With DFT-LDA, we obtain for a 2D form of InS (space group R$\bar{3}$m) (layer count 2) an effective mass of electrons of 0.20 m_0.
Calculations on Mg$_{2}$ZrTiO$_{6}$ (space group P2$_{1}$/c) with rSCAN (remark: doubtful) yield an effective mass of electrons of 1.21 m_0.
Calculations on K$_{3}$RbCu$_{2}$Au$_{2}$Cl$_{4}$Br$_{8}$ (space group P$\bar{4}$m2) with DFT (PBEsol) (remark: doubtful: two programs disagree under PBEsol) yield an effective mass of electrons of 0.18 m_0.
Calculations on gamma-PdCl$_{2}$ with rev-vdW-DF2 yield an effective mass of electrons of 0.62 m_0.
Calculations on MgAg$_{2}$GeSe$_{4}$ (space group I$\bar{4}$) with TASK yield an effective mass of electrons of 0.20 m_0.
Calculations on Cr$_{3}$CoTe$_{4}$Br$_{4}$ (space group P1) with HISS (remark: doubtful) yield an effective mass of electrons of 0.63 m_0.
Calculations on SrAs2Se3S (space group P1) with DFT (r2SCAN) yield an effective mass of electrons of 0.31 m_0.
With HSE12, we obtain for AgZnGaTe$_{3}$ (space group Cm) an effective mass of electrons of 0.12 m_0.
With DFT (PBEsol), we obtain for Rb$_{2}$Hg$_{3}$Sn$_{2}$S$_{8}$ (space group P$\bar{1}$) an effective mass of electrons of 0.29 m_0.
With HSEsol+SOC, we obtain for MgCdZnTe$_{3}$ (space group Imm2) an effective mass of electrons of 0.12 m_0.
Calculations on SnGe$_{4}$S$_{3}$Te$_{2}$ (space group R3m) with DFT (PBEsol) (remark: doubtful: the gap is so narrow that the bands may be inverted) yield an effective mass of electrons of 0.13 m_0.
With MS1, we obtain for MgSnN$_{2}$ (space group I$\bar{4}$2d) an effective mass of electrons of 0.15 m_0.
With DFT (r2SCAN), we obtain for SnGe$_{4}$S$_{4}$Te (space group R3m) (remark: doubtful: the gap is so narrow that the bands may be inverted) an effective mass of electrons of 0.17 m_0.
Calculations on La2FeSnO6 (space group R-3) with DFT (r2SCAN) (remark: not the ground state) yield an effective mass of electrons of 1.81 m_0.
Calculations on a 2D form of In$_{3}$Ga$_{5}$Se$_{4}$S$_{4}$ (space group Pm) (layer count 2) with rVV10 yield an effective mass of electrons of 0.17 m_0.
Calculations on Mg$_{2}$Cd$_{3}$Se$_{2}$Te$_{3}$ (space group Imm2) with r2SCAN+rVV10 yield an effective mass of electrons of 0.15 m_0.